Compound; Space group; System; Method; Remark; Result
Sn2GeSiO8; I-4; -0.8% biaxial strain in the (110) plane; HSE06@PBE; -; theoretical lowest direct band-gap energy E_dir 3.465 eV
tetragonal Hf2Au; I4/mmm; +1.5% biaxial strain in the (001) plane; PBEsol; without LO-TO splitting; top zone-centre optical mode 166 cm-1